Calculated properties

(3 1 1) cubic GeSi7 surface in P-43m, cubic by r2SCAN => γ_surf 1.4 J m-2
tetragonal Cd2GeSiAs4 in I-4, tetragonal by r2SCAN => formation energy per atom -0.2 eV atom⁻¹